According to mBJ, LiMg6CrO8 in P4/mmm, #123 has a largest spin moment on one atom of 2.722 μB.

At the rev-vdW-DF2 level, a 2D sheet of GeSb2Se2Te2 shows a formation energy of -0.13 eV per atom.

At the PBE level, Mo4InS8 in F-43m shows a net magnetic moment of 0.05 μB per atom.

According to SevenNet-0 (machine-learned potential), Cr2WTa3C6 in P3, #143 has a volume of 11.0 Å³ per atom.

At the PBEsol level, Li2Fe2CS in P4mm, #99 shows a formation energy of -0.38 eV per atom.

According to PBE+D3(BJ), V2O5 in P-1, #2 (biaxial ε∥ = +2%, (100) plane) has an energy relative to the unstrained cell of 7.581 meV/atom and a mean in-plane stress, positive in tension of 4.778 GPa.

According to PET-OMAD-S (machine-learned potential), In2GaPSb2 in I-4m2 (-2% uniaxial strain along [001]) has a lowest optical phonon at the zone centre (negative if imaginary) of 45.09 cm⁻¹.

According to PBE+D3(BJ), Ta3SeI7 in P63mc, #186 has a lowest optical phonon at the zone centre (negative if imaginary) of 19.01 cm⁻¹.